{"compound": "substitutional fluorine impurity (F_O) in amorphous In-Ga-Zn-O of composition In:Ga:Zn = 2:3:1", "system": "in place of an O atom that was bonded to two Ga (1.95, 2.12 Å) and two In (2.13, 2.30 Å)", "method": "DFT-r2SCAN", "remark": "a learned potential made the glass; not checked against measurements; one site in one model", "Fermi level, counted upwards from the conduction band minimum, at which the ion takes two electrons and parts into a neutral O vacancy and a distant ion (charge +1) [eV]": 0.85}
{"compound": "ordered AlSb0.75As0.25", "space_group": "P-43m", "system": "Mg in an interstitial position, alloy with ordered site occupancies", "method": "DD-RSH-CAM", "remark": "a lower state may be missing; the guest may have taken a host atom's site; spin-orbit coupling matters here, and is left out; this method missed its lab check", "ε(+2/0) − Ev [eV]": 0.87, "Ec − ε(+2/0) [eV]": 0.60}